NaLaZr₂O₆ (space group P4/mmm, #123) / PBEsol / shear modulus (Hill average): 77.55 GPa / Young's modulus (Hill average): 201.6 GPa / elastic constant C11: 310.8 GPa / elastic constant C12: 65.96 GPa / elastic constant C13: 105.9 GPa
Ga4AlN2Sb3 (space group R3m) / PET-OMat-S (machine-learned potential) / elastic constant C11: 51.04 GPa / elastic constant C12: 51.61 GPa / elastic constant C13: 37.90 GPa / elastic constant C33: 122.4 GPa / elastic constant C44: 22.53 GPa
Fe₂AsBr (space group P6̄m2, #187) / PBE / magnetic moment: 0.92 μB per atom
Ge5SnN8 (space group Pm), +1% biaxial strain in the (100) plane / PBEsol / electron effective mass: 0.19 electron masses
NaCrSe₂ (space group R3̄m, #166), uniaxial [11̄00] strain of -0.75% / PBEsol / largest spin moment on one atom: 2.789 μB / energy relative to the unstrained cell: 0.367 meV/atom / uniaxial stress, positive in tension: -0.676 GPa; vs expt.: unstrained NaCrSe2 (R-3m): ordered moment 2.3 μB (for Cr, neutron diffraction)
Pb₂ZrTiO₆ (space group P4/mbm, #127) / PBEsol / hole mass (harmonic mean over directions): 0.565 m_e / energy relative to the I4/m order: 6.879 meV/atom
CdHgSSe (space group R3m, #160) / HSE06 / calculated band gap: 0.78 eV
Sn3SiC4 (space group P-43m), +1.6% biaxial strain in the (001) plane / LDA / hole mass (harmonic mean over directions): 0.506 m_e / energy relative to the unstrained cell: 5.769 meV/atom / mean in-plane stress, positive in tension: 4.040 GPa
AlN (space group Fm-3m) / PBEsol / density: 4.102 g/cm³ / mean distance to the nearest neighbour: 2.024 Å / lattice constant a: 4.049 Å / shortest distance from Al to another atom: 2.024 Å; vs expt.: a = 4.05 Å (rock-salt); AlN (wurtzite, P63mc): density 3.26 g/cm³ (300 K)
La₂Au₂GeIn (space group P3m1, #156) / PBEsol / density of states within about 0.2 eV of the Fermi level: 0.710 states/eV per atom
Sn2OH2 (space group C2/m) / LDA / formation energy: -0.44 eV per atom
ordered Hf₀.₇₅Zr₀.₂₅O₂ (space group I4̄2m, #121), uniaxial [001] strain of -3% / PBEsol / energy relative to the unstrained cell: 11.23 meV/atom / uniaxial stress, positive in tension: -11.09 GPa
ThSbTe (space group P4/nmm) / r2SCAN / volume: 30.3 Å³ per atom
ordered Zr₀.₅Hf₀.₅Si (space group P2₁/m, #11) / PBEsol / volume: 17.0 Å³ per atom
GeSc₂Se₂Te₂ (space group Imm2, #44), (001)-plane biaxial strain: -3% / LDA (remark: doubtful) / longest distance from Te to its first shell of neighbours: 2.939 Å
TiN, at the lattice parameters of HfN / PBEsol (remark: without LO-TO splitting) / highest zone-center phonon: 318 cm⁻¹